Q: What does DFT-HSE06 give for a neutral Mg vacancy in Ca2MgSbBi (space group Cmc21) (30-atom cell, from the pure elements) (remark: doubtful: it includes the strain energy of another functional's geometry)?
A: The formation energy is 2.35 eV.

Task: estimate the BEEF-vdW result for Te(S)^{0} (site 1 of 3) in Ga4TeS3 (space group P3m1, #156) (32-atom cell, from the pure elements) (remark: doubtful: it includes the strain energy of another functional's geometry).
Answer: formation energy 1.08 eV

Task: estimate the r²SCAN+D3(BJ) result for a neutral Se-on-S antisite in PtSSe (space group P-3m1) (24-atom cell).
Answer: mean outward shift of the defect site's first shell of neighbours 0.036 Å and largest shift of a host atom 0.089 Å

Task: estimate the WC result for La2Pd7PtAl6 (space group Pm, #6).
Answer: density of states within about 0.4 eV of the Fermi level 0.477 states/eV per atom